tetragonal LiY₂AuO₂Te₂ (P4̄m2, no. 115), in the LiLa₂AuO₂Te₂ lattice; r2SCAN; mean nearest-neighbor separation 2.592 Å; average distance from the Y site to its 4 nearest neighbors 2.326 Å
SnGe3SeTe3 (Pm), -0.5% biaxial strain in the (001) plane; rVV10; frequency of the lowest Γ-point optical mode (negative values denote imaginary frequencies) 17.17 cm-1
MoN2 (Fd-3m); PET-OMAD-S (machine-learned potential); frequency of the lowest Γ-point optical mode (negative values denote imaginary frequencies) 65.18 cm-1
tetragonal K₂CaCdSb₂ (potassium calcium cadmium antimonide) (P4̄m2, no. 115), +2.4% [100] uniaxial strain, lateral dimensions fixed; HSE06; mean nearest-neighbor separation 3.266 Å; shortest K–neighbor distance in the first coordination shell 3.661 Å; distance from K to its farthest first-shell neighbor 3.937 Å
orthorhombic Ba-Pb compound BaPb₂ (Pnma, no. 62); r2SCAN; volume per atom 39 Å³ per atom
hexagonal TaInS₂ (tantalum indium sulfide) (P6̄m2, no. 187), uniaxial [0001] strain of +2.4%; r2SCAN; volume per atom 21 Å³ per atom
monoclinic FrTl₂NbSeS₃ (Cm, no. 8); PET-MAD-S 1.6 (machine-learned potential); enthalpy of formation -1.0 eV atom⁻¹
tetragonal Ni-Al compound NiAl₅ (I4/mcm, no. 140); PBEsol+DMFT; largest paramagnetic-state d-shell local moment at long times 0.019 μ_B; maximum instantaneous local moment of a d shell 0.969 μ_B; quasiparticle mass enhancement 1/Z 1.030
tetragonal Y₄Ga₂N (yttrium gallium nitride) (I4/mmm, no. 139); PET-MAD-S 1.6 (machine-learned potential); bulk modulus K 75 GPa
MoBr3 (C2/m); rVV10; computed bandgap 1.2 eV
rhombohedral RaPdBr₆ (radium palladium bromide) (R3̄m, no. 166); r2SCAN (remark: doubtful); electron effective mass m* 0.33 m0
BaC2 (C2/m); vdW-DF3-opt1; volume per atom 23 Å³ per atom
tetragonal La₃O₄Br (P4/mmm, no. 123); SG4; volume per atom 19 Å³ per atom
hexagonal KAgF₂ (potassium silver fluoride) (P6₃/mmc, no. 194), biaxial ε_∥ = -1.5%, (112̄0) plane; PBEsol; volume per atom 16 Å³ per atom
tetragonal Hf-Sc-In compound HfSc₃In₄ (I4/mmm, no. 139); PBEsol (remark: without LO-TO splitting); top zone-centre optical mode 254 cm-1
tetragonal Cu₂InAlS₄ (copper indium aluminum sulfide) (I4̄2m, no. 121), -4.5% [001] uniaxial strain, lateral dimensions fixed; HISS (remark: without LO-TO splitting); top zone-centre optical mode 486 cm-1
monoclinic BeCu₂BrCl₃ (Cm, no. 8), biaxial ε_∥ = -0.8%, (010) plane; GFN1-xTB (tight binding); frequency of the lowest Γ-point optical mode (negative values denote imaginary frequencies) 65.09 cm-1
MgCdSTe (P3m1), +1% uniaxial strain along [0001]; HSEsol (remark: without LO-TO splitting); top zone-centre optical mode 349 cm-1
rhombohedral PtNiGe₂Si₂ (R3̄m, no. 166), uniaxial [0001] strain of +1.2%; r²SCAN+SOC; DOS near E_F (about ±0.2 eV) 0.319 states/eV per atom
rhombohedral CdHfN₂ (cadmium hafnium nitride) (R3̄m, no. 166); PBEsol; volume per atom 15 Å³ per atom
Ag2Ga2STe3 (C2); r2SCAN; frequency of the lowest Γ-point optical mode (negative values denote imaginary frequencies) 27.46 cm-1
VNi5 (Cmmm); PBEsol+DMFT; largest paramagnetic-state d-shell local moment at long times 0.202 μ_B; maximum instantaneous local moment of a d shell 1.887 μ_B; quasiparticle mass enhancement 1/Z 1.524
monoclinic Ta-Nb-Pt compound TaNb₃Pt (Cm, no. 8); r²SCAN+SOC (remark: doubtful: it includes the strain energy of another functional's geometry); formation energy referenced to the C2/m phases of Nb₄Pt and Ta₄Pt -6.079 meV/atom
antiperovskite Mn₃InN (Pm3̄m, no. 221); HSE06; enthalpy of formation -0.2 eV atom⁻¹
orthorhombic TaCoSi (tantalum cobalt silicide) (Cmcm, no. 63); PBEsol; longitudinal sound velocity v_l (polycrystalline) 6.234 km/s; transverse wave speed c_T in a polycrystalline solid 3.573 km/s; elastic Debye temperature θ_D 502.7 K
Ti4WCo3 (P4/mmm); HSE06; enthalpy of formation -0.1 eV atom⁻¹
monoclinic dititanium trisulfide (Ti₂S₃) (C2/m, no. 12); HSE06; computed bandgap 0.0 eV
cubic Na3Sb (Fm-3m), -0.5% uniaxial strain along [001]; TPSS; strain energy per atom 0.091 meV/atom; tension-positive uniaxial stress -0.056 GPa
triclinic SrCuAgGeS₃Se (P1, no. 1); HSE06 (remark: doubtful: it includes the strain energy of another functional's geometry); formation energy referenced to the P1 phases of SrAg₂GeS₃Se and SrCu₂GeS₃Se 3.317 meV/atom
orthorhombic SnCSi (Imm2, no. 44), +2.4% (001) biaxial strain, out-of-plane dimension fixed; CHGNet 0.3.0 (machine-learned potential); frequency of the lowest Γ-point optical mode (negative values denote imaginary frequencies) 71.04 cm-1
orthorhombic La-Ir-Zn compound La₂Ir₂Zn (Immm, no. 71); HSE06; DOS near E_F (about ±0.2 eV) 0.517 states/eV per atom
OsAsSb (Pmn21); vdW-DF-C09; computed minimum direct band gap 0.810 eV